First-principles data

PET-OMAD-S (machine-learned potential) run on hcp Ru, neutral native Ru interstitial (Ru_i), pure-element reservoirs, 36-atom supercell finished: defect formation enthalpy ΔH_f = 11.3 eV